Computed values

Q: What does PBEsol give for Sc2ZnSb4 in P-4m2 ((001) in-plane biaxial strain of -1.6%) (remark: doubtful)?
A: The energy relative to the unstrained cell is 4.248 meV/atom.

Q: What does PET-OMat-S+D3(BJ) (machine-learned potential) give for GaAl2PAs2 in Imm2 (-3% (100) biaxial strain, out-of-plane dimension fixed)?
A: The energy relative to the unstrained cell is 23.61 meV/atom and the mean in-plane stress, positive in tension is -6.101 GPa.

Task: estimate the r2SCAN result for Chevrel-phase Mo3Te4 (+1.6% (11-20) biaxial strain, out-of-plane dimension fixed).
Answer: energy relative to the unstrained cell 3.293 meV/atom and mean in-plane stress, positive in tension 1.196 GPa

Q: What does PBEsol give for Ga3In3P2Sb4 in Cm ((001) in-plane biaxial strain of -1.5%)?
A: The energy relative to the unstrained cell is 4.645 meV/atom and the mean in-plane stress, positive in tension is -1.738 GPa.

Q: What does PET-OMAD-S (machine-learned potential) give for Pt4Ag3Sn in I4/mmm ((110) in-plane biaxial strain of -2.4%)?
A: The energy relative to the unstrained cell is 12.18 meV/atom and the mean in-plane stress, positive in tension is -5.032 GPa.

Q: What does PET-OMat-S (machine-learned potential) give for RhAu8 in I4/mmm ([001] axis strained uniaxially by +1.5%)?
A: The energy relative to the unstrained cell is 0.296 meV/atom and the uniaxial stress, positive in tension is 0.388 GPa.

Q: What does PET-OMAD-S (machine-learned potential) give for BaCdPt in P4/nmm (+2.4% (001) biaxial strain, out-of-plane dimension fixed)?
A: The energy relative to the unstrained cell is 9.325 meV/atom and the mean in-plane stress, positive in tension is 2.256 GPa.

Q: What does CHGNet 0.3.0 (machine-learned potential) give for Zn2Ge2PAs3 in P1 ([100] axis strained uniaxially by +2%)?
A: The energy relative to the unstrained cell is 0.745 meV/atom and the uniaxial stress, positive in tension is 0.487 GPa.